Calculated properties

## ScIn₂AuO₆ (P-1)
DFT (r2SCAN) results
static dielectric constant ε0: 18.6

## B2PAs (I-42d)
r2SCAN+D3(BJ) results
static dielectric constant ε0: 9.2

## MgZn5O6 (P-3m1)
r2SCAN+D3(BJ)-ATM results
static dielectric constant ε0: 20.2

## HgZn3S2Se2 (Pm)
SOGGA results
remark: doubtful
static dielectric constant ε0: 11.6

## Ca₃MgSe₄ (Imm2)
DFT (r2SCAN) results
static dielectric constant ε0: 9.1

## zinc-blende CdS
PBEsol+D4 results
remark: doubtful
static dielectric constant ε0: 9.6
expt.: CdS (wurtzite, P63mc): static permittivity 9.12 (one of two values listed)

## In₆WO₁₂ (R-3), +3% biaxial strain in the (0001) plane, other dimensions held
DFT (r2SCAN) results
static dielectric constant ε0: 91.9

## PbCd₃SeS₃ (Cm)
DFT (r2SCAN) results
static dielectric constant ε0: 10.9

## alpha′-Ga₂S₃ (Cc)
DFT (r2SCAN) results
static dielectric constant ε0: 9.3
expt.: Ga2S3 (γ, F-43m): static permittivity 7.5 (298 K, infrared reflectivity)

## HfZr₂PbO₈ (I-42m)
DFT-PBEsol results
static dielectric constant ε0: 67.2

## rock-salt SrO (Fm-3m), -2.4% uniaxial strain along [111]
DFT (r2SCAN) results
static dielectric constant ε0: 16.5
expt.: unstrained SrO (cubic, Fm-3m): static permittivity 13.3

## CsY2TlSe4 (P-6m2), +1% uniaxial strain along [0001]
DFT (r2SCAN) results
static dielectric constant ε0: 14.7

## Na₂SrGeCl₆ (R3)
DFT-PBEsol results
static dielectric constant ε0: 11.1

## In₅GaAl₂O₁₂ (P1), +3% biaxial strain in the (100) plane, other dimensions held
DFT-PBEsol results
static dielectric constant ε0: 14.6

## hexagonal ZnTiO₃
DFT (r2SCAN) results
static dielectric constant ε0: 24.4
expt.: static permittivity 19 (microwave dielectric resonator)

## LiLaS₂ (I4₁/amd)
DFT-PBEsol results
static dielectric constant ε0: 47.5